DFT results

* one Br atom on free-standing monolayer H-phase MoS$_2$ with a single S → O substitution in the upper S layer: HSE06-D3(BJ) on r2SCAN+rVV10 geometries (remark: r2SCAN+rVV10 missed the one such barrier measured; bonds of the sheet break open; new bonds form within the sheet; partly strain, at r2SCAN+rVV10's lattice constant) energy relative to the free atom (at the transition state for passing through) 7.22 eV, energy relative to ½ Br2 (at the transition state for passing through) 8.37 eV, energy relative to an adatom on the pristine sheet (at the transition state for passing through) 7.95 eV
* one Se atom on free-standing pristine monolayer 1H-WS2: RPBE-D3(0) on r2SCAN+rVV10 geometries (remark: r2SCAN+rVV10 missed the one such barrier measured; bonds of the sheet break open; new bonds form within the sheet; partly strain, at r2SCAN+rVV10's lattice constant) energy relative to the free atom (at the transition state for passing through) 6.18 eV
* single Nb atom on free-standing ML 1T-SnS$_2$ with a top-bottom S vacancy pair at the shortest possible separation: r2SCAN+rVV10 (remark: this method missed its lab check) energy relative to the free atom (at the transition state for passing through) -5.13 eV, energy relative to bulk Nb (at the transition state for passing through) 1.63 eV, energy relative to an adatom on the pristine sheet (at the transition state for passing through) 0.29 eV
* one Na atom on free-standing monolayer 1H-MoS2 with two S vacancies, one in each face and as close as they can be, at 4% biaxial tension: RPBE on r2SCAN+rVV10 geometries (remark: the same calculation in r2SCAN+rVV10 missed its lab check; the highest hop lies on one face, not in the crossing) energy relative to the free atom (at the transition state for passing through) 1.22 eV, energy relative to an adatom on the pristine sheet (at the transition state for passing through) 2.71 eV